Simulation summary

crystal	functional	shortest bond from adsorbate N to surface Al [Å]	shortest bond from adsorbate N to surface Zr [Å]	N-N bond length within the adsorbate [Å]
N2* on Al-terminated D0₂₃ (tI16) ZrAl3(110)	rev-vdW-DF2	1.97	2.25	1.44